DFT results

Q: What does GGA-PBEsol give for Ge6HfV6 (space group P6/mmm)?
A: The ΔE_f is -0.50 eV atom⁻¹.

Q: What does LDA give for Cs3KNiO4 (space group Cm)?
A: The D(E) averaged from about 0.4 eV below to about 0.4 eV above E_F is 0.652 states/eV per atom, the spin polarization ratio near the Fermi energy is -79.77 % and the maximum spin magnetic moment on a single atom is 0.867 μ_B.

Q: What does GGA-PBEsol give for the neutral N interstitial (N_i) in Au3Zn13 (space group Amm2) (32-atom simulation cell)?
A: The D(E) averaged from about 0.4 eV below to about 0.4 eV above E_F is 0.265 states/eV per atom.

Q: What does SCAN+rVV10 give for an Al2LaPt3(110) slab (space group Cmcm) (6.3-Å-thick slab)?
A: The D(E) averaged from about 0.2 eV below to about 0.2 eV above E_F is 0.572 states/eV per atom.

Q: What does SOGGA give for Ga replacing Zn (GaZn) in MnO2S2Sr2Zn (space group Cm) (1 out of 4) (remark: doubtful)?
A: The total magnetization of the cell is 0.044 μ_B and the maximum spin magnetic moment on a single atom is 4.066 μ_B.

Task: estimate the optB88-vdW result for a neutral Ta-on-Hf antisite defect (TaHf) in C4HfTa3 (space group Cmmm) (32-atom simulation cell).
Answer: D(E) averaged from about 0.4 eV below to about 0.4 eV above E_F 0.304 states/eV per atom

Task: estimate the HSE result for a C2GaGeMo4(11-20) slab (space group P-6m2) (4.6-Å-thick slab).
Answer: D(E) averaged from about 0.2 eV below to about 0.2 eV above E_F 0.410 states/eV per atom

Task: estimate the SG4 result for a neutral Pb-on-Zn antisite defect (PbZn) in La5Pb3Zn (space group P63/mcm) (36-atom supercell, referenced to the pure elements) (remark: doubtful: it includes the strain energy of another functional's geometry).
Answer: defect formation energy -0.85 eV

Q: What does PET-MAD-S 1.6 (machine-learned potential) give for Pb replacing Tl (PbTl) in KTe5Tl (space group Cm) (1 out of 4)?
A: The substitution energy is 0.13 eV.

Task: estimate the r2SCAN-L result for a neutral Cu-on-Co antisite defect (CuCo) in Co2CuTe4 (space group I41/amd) (28-atom simulation cell).
Answer: D(E) averaged from about 0.4 eV below to about 0.4 eV above E_F 0.474 states/eV per atom

Q: What does HSE12s give for the neutral Sr vacancy (VSr) (site 3 of 3) in BaSr3Zn2 (space group C2/m) (36-atom simulation cell)?
A: The D(E) averaged from about 0.4 eV below to about 0.4 eV above E_F is 1.006 states/eV per atom.

Q: What does r²SCAN give for the neutral H interstitial (H_i) in C4MoNbTi6 (space group R3m) (24-atom simulation cell)?
A: The D(E) averaged from about 0.4 eV below to about 0.4 eV above E_F is 0.673 states/eV per atom.